First-principles data

1. ScPd₂AuZn₂ (P3̄m1): r2SCAN atomic volume 15.7 Å³ per atom
2. Fr2Cu3NiF10 (P-1): r²SCAN+U shifted to the HSE06 gap photon energy hν at the 1 per micron onset of direct absorption 4.45 eV, computed absorption edge offset above E_g 0.16 eV, photon energy hν at the 10 per micron onset of direct absorption 4.65 eV, direct absorption coefficient at 589 nm 0.00 per μm, maximum theoretical PV efficiency for a 0.5-micrometer-thick absorber (direct absorption only) 0.0 %
3. YFe2GaC (Cmcm): r2SCAN mean Y Bader volume 14.0 Å3, mean Fe Bader volume 13.3 Å3, mean Ga Bader volume 16.7 Å3, mean C Bader volume 14.2 Å3
4. Y₂Ta₄Ga₃N₃ (C2/c): r2SCAN principal EFG component V_zz at the Y site 2.26 ×10²¹ V/m², η_Q(Y) 0.32
5. KNa₂LiH₄ (Cmcm): r2SCAN K 3p orbital occupancy per atom 6.0, band center ε_3p − E_VBM of occupied K states -13.11 eV, H 1s orbital occupancy per atom 1.6, band center ε_1s − E_VBM of occupied H states -0.99 eV
6. Tl3UGe2Se6 (C2/m): r²SCAN+rVV10 computed minimum vertical gap between the valence and conduction bands 1.11 eV, computed E_g (with SOC) 0.94 eV
7. Cm(SO4)Cl (P21/c): r2SCAN principal EFG component V_zz at the S site -1.46 ×10²¹ V/m², η_Q(S) 0.98, modulus of the sulfur nuclear quadrupole coupling e²Qq/h 2.44 MHz, highest NQR transition frequency for S 1.40 MHz, principal EFG component V_zz at the Cl site -4.41 ×10²¹ V/m², η_Q(Cl) 0.46
8. In5Sb (P-62m): r2SCAN absorption cross section per particle volume (C_abs/V) for a small sphere immersed in water, 400 to 700 nm 4.7 μm²/μm³, absorption cross section per particle volume (C_abs/V) for a small sphere immersed in water, 700 to 1350 nm 1.2 μm²/μm³
9. Tm₃Ni₆Al₂ (Im3̄m): r2SCAN real part of the dielectric function at 633 nm -9.3, imaginary part of the relative permittivity at 633 nm 36
10. Y3RuAl3Si2 (P-62m): r2SCAN CIELAB lightness 74, CIELAB red-green coordinate a* 2, b* value -4, C* 5
11. Li₅(PO₄)F₂ (Amm2): r2SCAN computed E_gap 7.13 eV
12. Gd₂W₄O₁₅ (P1̄): r2SCAN CBM effective mass 12.00 m_0